Simulation summary

| crystal | space group | system | functional | compression modulus [GPa] |
|---|---|---|---|---|
| AgBiSe2 | P3m1 | - | r2SCAN+rVV10 | 58 |
| TaRhPt | Imm2 | - | r²SCAN | 263 |
| Nd3CoNi2Ga3 | P-6 | - | GGA-PBE | 82 |
| Gd2Pd2Pb | P4/mbm | - | r²SCAN | 88 |
| dysprosium dihydride | Fm-3m | - | GGA-PBE | 84 |
| PdTeI | P42/mmc | - | r²SCAN | 30 |
| BeC2O4 | I4/mcm | - | r2SCAN+rVV10 | 36 |
| Cu3Au-type MgPt3 | - | - | r²SCAN | 205 |
| Ag2AuIn5Bi | P3m1 | - | r²SCAN | 59 |
| LiCo2Ga | Fm-3m | - | GGA-PBE | 132 |
| DyRhIn | P-62m | - | GGA-PBE | 99 |
| LaNiSi3 | I4mm | - | r²SCAN | 115 |
| Y2Bi | I4/mmm | spin-paired calculation | r²SCAN | 57 |
| NbPtAl | Pnma | - | r²SCAN | 197 |
| GdYB4C4 | I422 | - | r²SCAN | 182 |
| SrCaV2O6 | Fm-3m | - | r²SCAN | 201 |